## Mg₂SrP₂ in I4/mmm, no. 139
HSE06 results
computed band gap: 1.23 eV

## Cs3Au3Sb2 in R-3m
PBE results
formation energy: -0.50 eV per atom